DFT results

Task: estimate the DFT-r2SCAN result for B-site Er in Al7BN8 (Cm) (ordered phase of the alloy).
Answer: d_min(Er–N), q = +1 2.15 Å, Δr(Er) from the lattice site, q = +1 0.13 Å, d_min(Er–N), q = 0 2.15 Å and Δr(Er) from the lattice site, q = 0 0.19 Å